Simulation summary

free pair of neutral manganese and tantalum atoms, lowest-lying state found, measured from the free-atom dissociation limit | scalar-relativistic MP2 (remark: not checked against measurements; lacks spin-orbit coupling, which matters here; less sure, as one determinant describes the pair poorly; far from CCSD(T), as second order isn't enough) | interaction energy at a separation of 1.2 Å 31.26 eV | interaction energy at a separation of 1.3 Å 12.17 eV | interaction energy at a separation of 1.4 Å 0.165 eV
gas-phase reaction Sb(OiPr)3 + NH3 → Sb(NH2)(OiPr)2 + iPrOH | transition-state theory on ωB97M-V//PBE0-D3(BJ) (remark: not checked against measurements; the barrier from the reactants' complex may be much higher) | log10 of the effective first-order rate constant in s⁻¹ for 100 Pa of coreactant at 200 °C -4.8 | log10 of the effective first-order rate constant in s⁻¹ for 100 Pa of coreactant at 300 °C -3.6 | log10 of the effective first-order rate constant in s⁻¹ for 100 Pa of coreactant at 400 °C -2.7
the aqueous cleavage of the Ge-N bond of Ge(OH)3-NHGe(OH)3 (a cluster model of the oxidised surface of a nitride of Ge) by HF2⁻, 3 further explicit waters, etchant at 1 mol/L, associative path | ωB97M-V/C-PCM//B3LYP-D4 (remark: this method missed its lab check; in ωB97M-V/SMD it lies below a neighboring minimum, so is no barrier from that side) | free energy of the Ge–F bond-forming transition state TS1 relative to the isolated reactants at 25 °C 13.3 kJ/mol
diamond cubic Si in Fd-3m, interstitial Fe next to interstitial H, net spin 2 μB at charge +1 and 3 μB at charge 0, in a metastable form at charge +1 | HSE06 + one-dimensional multiphonon theory (remark: such values missed their lab check badly, and real capture can be far faster) | direct multiphonon-emission cross section for valence-band hole capture at 300 K, q = 0 7.9e-15 cm² | direct multiphonon-emission cross section for valence-band hole capture at 150 K, q = 0 7e-15 cm² | direct multiphonon-emission cross section for valence-band hole capture at 450 K, q = 0 7.9e-15 cm² | hole capture coefficient Cp at 300 K by direct multiphonon capture, initial charge state 0 1.2e-07 cm³/s | local Arrhenius activation energy of the cross-section for capturing a hole at charge 0, near 300 K 0.00 eV
F-covered Ru(0001) (1.0 F atoms per nm² on the terrace), etch step *RuF3 + *F → RuF4(g) (the Ru is an adatom, and takes F from the terrace), surface area of 1.01 nm² per cell | rev-vdW-DF2//r2SCAN+rVV10 (remark: not checked against measurements; a higher saddle may lie on the way; the open-shell product is less sure) | overall barrier including desorption (largest rise from any state to a later one) 4.49 eV
[WO₂(C₆H₅O)(OH)(H₂O)₂] in aqueous solution, distorted octahedral, singlet, ligand bound by 1 phenolic O; ligand, in any protonation state: phenolate | ωB97M-V/SMD//B3LYP-D4 with no outer waters | net atomic charge of tungsten from intrinsic atomic orbitals 2.05 e | intrinsic atomic orbital charge on the phenolate ligand -0.46 e | mean IAO partial charge per oxo oxygen -0.72 e | net IAO charge on coordinated hydroxide -0.43 e | average intrinsic atomic orbital (IAO) charge per coordinated water molecule 0.15 e | charge of the most positive hydrogen atom in the intrinsic atomic orbital basis 0.437 e
gaseous AsH(tBu)⁺, singlet, rearranged, cation of: (tert-butyl)hydridoarsenic | ωB97X-D3(BJ) | As Hirshfeld charge 0.49 e
a 6-atom Mo cluster on bare NiAl(110), lowest form found, unreacted with the surface | RPBE (remark: the same calculation in r2SCAN+rVV10 missed its lab check; a larger cell may hold a lower, longer shape; rests on an intact structure that is metastable against reacting with the surface) | binding energy relative to separate adsorbed clusters of 3 and 3 atoms (positive if bound) 1.82 eV
gas-phase reaction IrBr3 → IrBr2 + Br | CCSD(T)//PBE0-D3(BJ) (remark: not checked against measurements; a ground state's spin is unsure; spin-orbit coupling is treated only roughly; the program warned about an electronic state) | BDE at 298 K 165.5 kJ/mol
RuAl in Pm-3m, free-standing 1.48 nm thick (110) film, 7 atomic layers | PBEsol + non-self-consistent spin-orbit coupling on rescaled r2SCAN geometries (remark: functionals differ widely on its moments) | density of states at the Fermi level 0.794 states/(eV atom)
loss of one H atom from adsorbed Rh(CH₂CHCH₂)₂ to the Al/Rh-terminated RhAl(110) surface, leaving Rh(CH₂CHCH₂)(CH₂CHCH)* and H* | rev-vdW-DF2 (remark: this method missed its lab check) | activation barrier relative to the adsorbed reactant 0.44 eV
the reaction Ni(NO)* → Ni* + NO* on Ni/Si-terminated NiSi(111) | rev-vdW-DF2 (remark: the surface itself rearranges) | Ni-N separation at the saddle point for the dissociating bond 2.11 Å | magnitude of the imaginary frequency at the transition state in the rigid-slab approximation 80 cm⁻¹ | net Bader charge of the adsorbate at the transition state -2.06 e | ZPE(TS) − ZPE(reactant state) -0.03 eV
IrSi in Pnma, C trapped at a vacancy of Ir, C next to 3 Si and 1 Ir, including the vacancy's formation, C taken from CH4 with release of H2, removed Ir referred to the pure element | r2SCAN+rVV10 on rescaled r2SCAN geometries (remark: not checked against measurements) | E_sol (no ZPE) 5.15 eV | solution energy E_sol with r²SCAN ZPE 4.59 eV
polar orthorhombic (Pca21) ZrO2, clamped to the polar phase's (001) plane at +2% biaxial strain, in its own lowest orientation | r²SCAN (remark: not checked against measurements) | total energy relative to the ferroelectric orthorhombic (Pca2_1) film -11.4 meV per formula unit
NH₃/SiO₂ (single molecule on a pristine free-standing hexagonal bilayer) | rev-vdW-DF2 on r2SCAN+rVV10 geometries (remark: r2SCAN+rVV10 missed its lab check on the few such cases measured; partly strain, at r2SCAN+rVV10's lattice constant) | permeation transition-state energy relative to the gas phase 0.90 eV | through-plane migration barrier (physisorbed state → TS) 1.03 eV | energy barrier from the in-pore well to the highest point of the permeation path 0.93 eV
LaSi₂ in I4₁/amd, antisite lanthanum on the silicon sublattice (La_Si) | PBEsol + dilute-defect thermodynamics (remark: not checked against measurements) | effective formation energy at 300 °C in the stoichiometric crystal 5.91 eV | E_f^eff (300 °C, 0.2 at.% excess La) 2.82 eV | E_f^eff (300 °C, 0.2 at.% excess Si) 7.06 eV
rhombohedral LaAlO3 in R-3c, Mg on Al's site next to N on O's site, charge +3, C1 symmetry, local vibrational mode: the 2nd highest of 2 found about its light atoms, mainly a stretch of O-N | RPBE at r2SCAN's lattice (remark: its lab check passed, but had no case like this; the defect has a further local mode, which wasn't calculated) | harmonic wavenumber 931 cm⁻¹
gas-phase reaction NbF4Cl → NbF4 + Cl | a collision-limit estimate on ωB97M-V//PBE0-D3(BJ) (remark: not checked against measurements) | upper-limit estimate of log10(k∞ / s⁻¹) at T = 200 °C -21.1 | upper-limit estimate of log10(k∞ / s⁻¹) at T = 300 °C -14.5 | upper-limit estimate of log10(k∞ / s⁻¹) at T = 400 °C -9.8
hydroxylated α-Al₂O₃(0001) with 15.3 bridging OH/nm², reaction O-H* + Ru(EtCp)2 → O-Ru(EtCp)* + EtCpH (first ligand exchange), A = 1.37 nm² per surface cell | RPBE//r2SCAN+rVV10 (remark: not checked against measurements; includes a rearrangement after desorption) | E_des of the gaseous product -1.87 eV
slab model of the monoclinic HfO₂ (100) surface (P21/c, free-standing, 6 cation layers), uncovered surfaces, 2×1 periodic cell | one-shot HSE06 on r2SCAN+rVV10 orbitals and geometries (remark: not checked against measurements; the k-mesh can miss a band edge) | IP (average of both sides) 8.30 eV | electron affinity referenced to the mean vacuum level of the two surfaces 2.92 eV | calculated band gap (counting any surface states) 5.38 eV
amorphous In-Ga-Zn-O (In:Ga:Zn = 2:2:1), O atom (bonded to 4 In at 2.11 to 2.39 Å), quenched structure 3, no defects | HSE06 on r2SCAN geometries (remark: such values missed their lab check; a learned potential made the glass) | ¹⁷O QCC (C_Q) -2.25 MHz
protonolysis reaction BCl₃(g) + CH₃OH(g) → BCl₂OCH₃(g) + HCl(g) | transition-state theory with Eckart tunneling on CCSD(T)//ωB97X-D3(BJ) (remark: the same calculation in ωB97M-V missed its lab check on rates) | log10 k at 100 °C (high-pressure limit, k in cm³ molecule⁻¹ s⁻¹) -17.7 | log10 k at 200 °C (high-pressure limit, k in cm³ molecule⁻¹ s⁻¹) -16.9 | log10 k at 300 °C (high-pressure limit, k in cm³ molecule⁻¹ s⁻¹) -16.3 | log10 k at 400 °C (high-pressure limit, k in cm³ molecule⁻¹ s⁻¹) -15.9
oxygen vacancy near the a-Al₂O₃/β-Ga₂O₃(2̄01) interface, 1.1 Å into the β-Ga2O3 from interface 1, total charge 0, reaction: the O vacancy + H2 → 2 H on its cations | HSE06 + transition-state theory with a kT/h prefactor (remark: one path at one site in one model; not checked against measurements) | log10(kf/s⁻¹) with zero-point energy correction at 125 °C 10.8 | log10(kf/s⁻¹) with zero-point energy correction at 400 °C 11.9 | common logarithm of the zero-point-corrected back-reaction rate in s⁻¹ at 125 °C -3.2 | common logarithm of the zero-point-corrected back-reaction rate in s⁻¹ at 400 °C 3.6
[Zr(C₂H₄NO₂)(OH)₃(H₂O)] in aqueous solution, distorted octahedral, singlet, ligand bound by 1 amine N and 1 carboxyl O; ligand, in any protonation state: glycinate | ωB97M-V/SMD//B3LYP-D4 with no outer waters | Wiberg index of the zirconium–carboxyl oxygen bond 0.47 | Zr–N(amino) WBI 0.31 | WBI_min(Zr–OH) 0.85 | greatest Wiberg bond index from Zr to a hydroxido ligand 0.89 | Wiberg bond index (WBI) of the Zr–water bond 0.25